DFT results

Y2NiP in P2_1/m, no. 11 | DFT-r2SCAN | E_above_hull 95 meV atom⁻¹ | E_coh 5.10 eV/atom | Fermi-level density of states 0.23 per eV per atom | bare electronic specific heat coefficient γ 2.20 mJ/(mol K²) | crystal density 5.45 g/cm3
Na2CePaSe4 in P2/m, no. 10 | r²SCAN+rVV10 | E_above_hull 31 meV atom⁻¹ | Fermi-level density of states 0.34 per eV per atom | bare electronic specific heat coefficient γ 6.32 mJ/(mol K²)